First-principles data

Si3C(11-20) in R3m, 6.6 Å film
functional: DFT-PBEsol
surface energy: 1.13 J/m2

Sc2AlN3(001) in Immm, 9.2 Å film
functional: PET-OMat-S (machine-learned potential)
surface energy: 2.44 J/m2